Calculated properties

Q: What does PET-OMat-S+D3(BJ) (machine-learned potential) give for monoclinic CsRbLi3I5 (Cm) (remark: without LO-TO splitting)?
A: The top zone-centre optical mode is 324 cm-1.

Q: What does PBEsol give for monoclinic LuNbO4 (P2/c)?
A: The atomic volume is 12 Å^3/atom.

Task: estimate the optB88-vdW result for tetragonal KNaMg2As2 (P4mm).
Answer: formation energy -0.8 eV atom⁻¹

Task: estimate the PET-OMat-S (machine-learned potential) result for cubic BaLaAuGa (F-43m).
Answer: bulk modulus K 43 GPa

Task: estimate the PET-OMAD-S (machine-learned potential) result for Rb2PdO2 (Immm) (remark: without LO-TO splitting).
Answer: top zone-centre optical mode 491 cm-1

Task: estimate the rVV10 result for MgGa2Se4 (R-3m) (on the lattice of MgAl2Se4) (remark: without LO-TO splitting).
Answer: top zone-centre optical mode 300 cm-1

Task: estimate the r2SCAN result for monoclinic Sr2As2O2Se3 (C2/m).
Answer: directional harmonic mean hole mass ⟨1/m_h*⟩⁻¹ 0.297 m_e and maximum zone-centre vibrational frequency of the computational cell 702.1 cm-1

Task: estimate the LAK result for trigonal Cs2KNb3O9 (P3m1).
Answer: directional harmonic mean hole mass ⟨1/m_h*⟩⁻¹ 2.038 m_e

Q: What does r2SCAN give for rhombohedral MgTaN2 (R-3m) (remark: without LO-TO splitting)?
A: The top zone-centre optical mode is 700 cm-1.

Task: estimate the PBEsol result for tetragonal CaTiGa (P4/nmm) (on the lattice of CaScGa).
Answer: electrical resistivity at 300 K 50 μΩ cm

Q: What does HSE12 give for BaNi2P2 (I4/mmm) (+3.6% biaxial strain in the (001) plane)?
A: The lowest optical phonon frequency at Γ (imaginary shown as negative) is -76.67 cm-1.

Q: What does HSE06 give for trigonal Cu2HfP2 (P-3m1)?
A: The lowest optical phonon frequency at Γ (imaginary shown as negative) is 105.3 cm-1.